First-principles data

| Compound | Space group | System | Theory | Energy relative to the P3m1 structure [meV/atom] |
|---|---|---|---|---|
| 4H-SiC | P63mc | started as P63mc | DFT-LDA | -804.4 |